{"formula": "Ga4BNP4", "sg": "Cm", "case": "neutral interstitial gallium (Ga_i), periodic cell with 30 atoms", "xc": "DFT-r2SCAN", "largest displacement of a host atom [Å]": 1.428}
{"formula": "Mg3Si2", "sg": "P4/mbm", "case": "neutral interstitial magnesium (Mg_i), periodic cell with 40 atoms", "xc": "DFT-r2SCAN", "largest displacement of a host atom [Å]": 0.747}